compound; symmetry; case; theory; remark; result
Sr2LuRuO6; P4/mmm; -; vdW-DF2; not the ground state; magnetic moment per atom 0.25 μB per atom
Cd7Sn2; P-31m; -; r²SCAN; -; average volume per atom 23.4 Å³ per atom
Cu3AuTe2; I4132; -; SevenNet-0 (machine-learned potential); -; minimum optical phonon frequency ω_min at the Γ point (imaginary modes negative) -29.37 cm^-1
RuSn8; P-62m; -; AM05; -; E_form -0.06 eV per atom
MgZnSe2; R3m; +1.6% biaxial strain in the (10-10) plane; HSE06; -; "unit-cell edge length c 41.14 Å; ρ 4.084 g/cm^3; avg. NN distance rNN 2.516 Å; min. Zn–1NN distance 2.487 Å; first-shell Zn bond distance (max.) 2.523 Å; perpendicular strain ε⊥ along the (10-10) normal -1.375 %"
Mg2Pb5S5Se2; Cm; -2% uniaxial strain along [010]; r²SCAN; -; "hole effective mass (harmonic mean over directions) 0.289 mₑ; strain energy 2.182 meV/atom; σ (uniaxial, tension positive) -1.377 GPa"
Sc6Bi2SbTe3; C2/m; -; PET-OMat-S (machine-learned potential); -; E_form -0.94 eV per atom
aluminum nitride; -; +2.25% shear strain between [11-20] and [1-100]; GLLB-SC; -; me* 0.32 mₑ
Ru3Ni2Al5; P2/m; +1.5% biaxial strain in the (001) plane, other dimensions held; PBEsol; -; "DOS within ~0.2 eV of EF 0.250 states/eV per atom; strain energy 7.766 meV/atom; ⟨σ∥⟩ (tension positive) 6.508 GPa"
BaVMnP2; C2; -; MACE-MPA-0 (machine-learned potential); -; "transverse sound velocity vt of the polycrystalline aggregate 2.720 km/s; Debye characteristic temperature from elastic data 332.7 K"
ZnSc3AsTe4; P1; -; PBEsol; doubtful; hole effective mass (harmonic mean over directions) 2.158 mₑ
TiSiC2; P63mc; -; B3LYP; -; calculated direct band gap 2.491 eV
Ba2CaAu; Pmmn; -2.4% biaxial strain in the (100) plane; LAK; -; DOS within ~0.2 eV of EF 1.098 states/eV per atom
C4H8N10O8; P-1; at 3 GPa; HSE06+D3(BJ); doubtful: the cell isn't fully relaxed; me* 3.83 mₑ
Zn7S5SeTe; R3m; +0.5% uniaxial strain along [0001]; Stillinger-Weber (force field); -; "strain energy 0.158 meV/atom; σ (uniaxial, tension positive) 0.471 GPa"
HfTiF6; Fm-3m; -; r²SCAN; -; average volume per atom 17.0 Å³ per atom
HfAuAg; I4mm; -; HSE06; -; elastic constant C44 64.37 GPa
Cs2TiClBr5; I4mm; -; PET-OMat-S (machine-learned potential); -; minimum optical phonon frequency ω_min at the Γ point (imaginary modes negative) 24.58 cm^-1
LuCu3P2; P-3m1; -; r2SCAN-L; -; DOS within ~0.2 eV of EF 0.064 states/eV per atom
W2Nb3Ni; Pmmm; -; r²SCAN; -; DOS within ~0.2 eV of EF 0.824 states/eV per atom
Zr2Ti2Si3GeTe4; Pm; -; PBEsol; -; "ρ 6.581 g/cm^3; avg. NN distance rNN 2.701 Å; a-axis lattice constant 7.310 Å; b lattice parameter 7.308 Å; unit-cell edge length c 9.647 Å; ∠(a, c) of the conventional cell 112.2 deg"
ZrV2SeS5; Cm; -; r2SCAN+rVV10; -; ⟨d⟩ from the V site to its 6 NNs 2.411 Å
Fe5Pt3; P4/mmm; -; WC; -; magnetic moment per atom 1.81 μB per atom
CuAs2O6; P-1; -; HSE06+D3; -; average volume per atom 14.1 Å³ per atom
Ni7AgCuSn3; Imm2; -; r²SCAN; -; DOS within ~0.4 eV of EF 0.654 states/eV per atom
Au3CuSn3; R-3; -; LDA; -; DOS within ~0.4 eV of EF 0.351 states/eV per atom
CdMnSe2; Cm; -1.6% biaxial strain in the (001) plane; PET-OMat-S (machine-learned potential); -; average volume per atom 27.3 Å³ per atom
HfGa2F8; C2/m; -; DD-RSH-CAM; -; calculated direct band gap 7.692 eV
AuS2Cl; C2221; -; HSE06+D3; -; calculated band gap 1.73 eV
AgCo; P4/mmm; -; LDA; -; "DOS within ~0.2 eV of EF 1.370 states/eV per atom; mean carrier speed at the Fermi energy 2.596 10⁵ m/s; spin polarization ratio near the Fermi energy -78.77 %; maximum atom-resolved spin moment 1.707 Bohr magnetons"
W2S; C2/m; -; PET-OMat-S (machine-learned potential); -; average volume per atom 16.9 Å³ per atom
Au2CuIn; Fm-3m; -; r2SCAN+rVV10; -; "DOS within ~0.2 eV of EF 0.253 states/eV per atom; mean carrier speed at the Fermi energy 13.92 10⁵ m/s"